DFT results

[HSEsol] nickel indium antimonide (Ni9In2Sb) (space group P-3m1, #164): calculated band gap = 0.00 eV
[HLE17] As4Se3Te3 (space group Cm, #8): electron effective mass = 0.16 m_e
[SCAN+rVV10] lithium aluminum telluride (LiAlTe2) (space group P-3m1, #164): enthalpy of formation = -0.70 eV per atom
[HSE06] KLiSeO4 (space group F-43m, #216): V/N = 18.6 A^3/atom
[PBEsol] magnesium hafnium nitride (MgHfN2) (space group R-3m, #166), at 7.5 GPa: V/N = 10.7 A^3/atom
[HSE06] Pb4Se5S3 (space group Cm, #8): E_mix (ref. PbS2 and PbSe2, both Fd-3m) = 1.631 meV atom⁻¹
[LDA] V2CGe MAX phase: near-Fermi-level density of states (DOS, window half-width ≈ 0.2 eV) = 0.652 states/eV per atom
[r2SCAN+rVV10+SOC] tin mercury zinc sulfide (SnHg2ZnS4) (space group I-42m, #121): V/N = 25.2 A^3/atom
[HSE06] Cu3AsTe2Se2 (space group C2, #5): V/N = 24.1 A^3/atom
[r2SCAN] cadmium mercury telluride (CdHg3Te4) (space group I-42m, #121): V/N = 35.4 A^3/atom
[optPBE-vdW] Ba4N2HCl (space group R-3m, #166): lowest zone-center optical phonon frequency (negative if imaginary) = 25.95 cm-1
[GFN1-xTB (tight binding)] B2NP (space group P3m1) (remark: without LO-TO splitting): ω_max(Γ) = 938 cm-1
[r2SCAN] Rb4AuICl2 (space group P2/m): enthalpy of formation = -1.63 eV per atom
[DD-PBE0] cesium gold phosphide (Cs3Au3P2) (space group R-3m, #166), uniaxial strain ∥ [11-20]: +2.25%: calculated band gap = 1.95 eV
[PBEsol] LaYO2H2 (space group P-4m2), 1 + 1 superlattice: direction-averaged optical dielectric constant = 5.006, orientationally averaged refractive index in the long-wavelength limit = 2.237, refractive index difference ne − no = 0.000
[rVV10+SOC] CeNI (space group P4/nmm, #129): calculated band gap = 0.78 eV
[HSE06] Y3LuB4 (space group Cm): near-Fermi-level density of states (DOS, window half-width ≈ 0.4 eV) = 0.488 states/eV per atom, highest Gamma-point phonon wavenumber of the calculated cell = 916.1 cm-1, E_mix (ref. YB and LuB, both Cmcm) = 1.486 meV atom⁻¹
[rVV10] Ta2MoSe4Te2 (space group P3m1, #156), uniaxial strain ∥ [11-20]: -1.2%: V/N = 24.5 A^3/atom
[PET-OMat-S (machine-learned potential)] tin platinum germanide (SnPt3Ge2) (space group P6/mmm, #191) (remark: doubtful: it relaxed to a cell whose proportions differ from the given one's by over 8%; without LO-TO splitting): ω_max(Γ) = 216 cm-1
[r2SCAN] CdSiPAs (space group I2_12_12_1, #24): V/N = 22.5 A^3/atom
[HSE06] Ca2Ge4AsP3 (space group Pm, #6), sheared by +2.25% between the [010] and [001] axes: near-Fermi-level density of states (DOS, window half-width ≈ 0.2 eV) = 0.049 states/eV per atom
[PBEsol+D3] magnesium calcium telluride (MgCaTe2) (space group P4/mmm, #123) (remark: without LO-TO splitting): ω_max(Γ) = 207 cm-1
[rVV10] I (space group P2/c, #13), +1% equibiaxial strain in (001): longest I bond length in the first coordination shell = 3.004 angstrom, out-of-plane strain ε⊥ for the (001) orientation = -1.228 %
[PBE0] beryllium zinc selenide (BeZn5Se6) (space group P3m1, #156): calculated band gap = 3.39 eV